crystal & space group & functional & result \\
\hline
lithium chromium vanadium selenide LiCrVSe$_3$ & R-3, no. 148 & r²SCAN+rVV10 & net magnetic moment 0.0 μB/atom \\
chromium rhodium nitride Cr$_3$RhN & P-4m2, no. 115 & DFT-PBEsol & largest atomic moment 0.90 μB; magnetisation 0.03 T; size of the spin polarisation at Fermi level 10 % \\